Calculated properties

r2SCAN meta-GGA gives RhRu4V5 (space group No. 123) a V_zz(Rh) of 2.10 ×10²¹ V/m² and a η_Q(Rh) of 0.00.